Computed values

When Ba5Hg in C2/m is calculated with DFT (r2SCAN), the orbital-resolved DOS at E$_F$ for Ba 5d (eV⁻¹ per Ba atom) is 0.88 and the orbital-resolved DOS at E$_F$ for Hg 5d (eV⁻¹ per Hg atom) is 0.016.

When CrB-type yttrium monosilicide in Cmcm is calculated with DFT (r2SCAN), the V$_{zz}$(Y) is -1.96 ×10²¹ V/m², the electric field gradient asymmetry η at the yttrium nucleus is 0.05, the V$_{zz}$(Si) is -2.79 ×10²¹ V/m² and the electric field gradient asymmetry η at the silicon nucleus is 0.62.